Calculated properties

A two-dimensional (2D) nanosheet of NbW3S8 (+2.4% uniaxial strain along the shortest lattice vector) was studied in r²SCAN, where its work function equals 5.92 eV.
Within PBE, a two-dimensional (2D) nanosheet of ordered W0.5Mo0.5O3 (strained -1% along both in-plane axes) (remark: doubtful) is found to have a work function of 8.58 eV.
A two-dimensional (2D) nanosheet of SnNiBr4 (using the CoNiBr4 cell parameters) was studied in PBEsol (remark: doubtful), where its work function equals 5.23 eV.
A two-dimensional (2D) nanosheet of Sn3WS4Se4 was studied in LDA (remark: doubtful), where its work function equals 5.57 eV.
A two-dimensional (2D) nanosheet of CeOTe was studied in HSEsol (remark: doubtful: this k-mesh is coarse for a metal), where its work function equals 5.41 eV.
A two-dimensional (2D) nanosheet of TiSnS2Se2 was studied in r²SCAN, where its work function equals 6.15 eV.
A sheet of FeSe was studied in PBEsol (remark: doubtful), where its work function equals 4.41 eV.
A sheet of NiFePBr was studied in PBEsol (remark: doubtful), where its work function equals 4.78 eV.
Within PBE, a two-dimensional (2D) nanosheet of MoReS4 is found to have a work function of 4.34 eV.
A two-dimensional (2D) nanosheet of NbWS3Se was studied in PBE (remark: doubtful), where its work function equals 5.86 eV.
A two-dimensional (2D) nanosheet of TaSnSe4 was studied in PBE, where its work function equals 5.21 eV.
A sheet of TaWSe4 was studied in LDA, where its work function equals 5.57 eV.